First-principles data

tetragonal Mo3Nb (P4/mmm) by DFT (r2SCAN) → Θ_D (elastic) 437.9 K
tetragonal AlGa2ScN4 (P-4m2) by DFT (PBEsol) → Θ_D (elastic) 567.1 K
cubic ordered Cs0.25Na0.75Cl (Pm-3m) by DFT (PBEsol) → Θ_D (elastic) 216.1 K
rock-salt LuS by DFT (r2SCAN) → Θ_D (elastic) 298.2 K
tetragonal AlBAs2 (P-4m2) by DFT (PBEsol) → Θ_D (elastic) 475.0 K
wurtzite ZnO (P63mc) by DFT (PBEsol) → Θ_D (elastic) 393.6 K [measured: Debye temperature 416 K (wurtzite, calorimetric, low-temperature limit)]
tetragonal ZnSr2N2 (I4/mmm) by PET-OMAD-S (machine-learned potential) → Θ_D (elastic) 347.6 K
hexagonal ordered MoAs0.5Sb0.5 (P-6m2) by DFT (r2SCAN) → Θ_D (elastic) 415.9 K
SnSi5 (I-4m2) by DFT-LDA → Θ_D (elastic) 469.0 K
rhombohedral YKO2 (R-3m) by DFT (PBEsol) → Θ_D (elastic) 471.7 K
tetragonal NbTiC2 (P4/mmm) by DFT (PBEsol) → Θ_D (elastic) 873.6 K
trigonal MoHfN (P3m1) by DFT (r2SCAN) → Θ_D (elastic) 458.0 K